{"compound": "non-crystalline InGaZnO₄", "system": "O atom (of a hydroxyl; neighbours Zn at 1.94 Å (which has 4 O), In at 2.15 Å (5 O), In at 2.30 Å (5 O); H at 1.016 Å; 1.02 Å from the defect) at interstitial H (charge +1; as a hydroxyl; nearest metals In at 2.5 Å, Ga at 2.5 Å, Zn at 2.5 Å, In at 2.5 Å and In at 3.0 Å)", "method": "HSE06 ΔSCF on r2SCAN geometries", "remark": "a learned potential made the glass; without the cell's charged background, about 0.2 eV higher per unit of positive charge", "O 1s binding energy relative to the average for oxygen in the defect-free film [eV]": 1.47}